Within r2SCAN+U, VNbF$_6$ (P$\bar{1}$) is found to have a phonon contribution to the Helmholtz free energy (T = 50 K) of 51 meV/atom, a phonon contribution to the Helmholtz free energy (T = 100 K) of 48 meV/atom, a phonon contribution to the Helmholtz free energy (T = 200 K) of 35 meV/atom, a phonon contribution to the Helmholtz free energy (T = 298 K) of 13 meV/atom, a phonon contribution to the Helmholtz free energy (T = 600 K) of -93 meV/atom and a phonon contribution to the Helmholtz free energy (T = 1000 K) of -291 meV/atom.